Computed values

r2SCAN meta-GGA predicts that the lead tin sulfide PbSnS2 in Amm2, orthorhombic (+2% biaxial strain in the (001) plane, other dimensions held) has a directionally averaged hole effective mass (harmonic mean) of 0.241 m_0.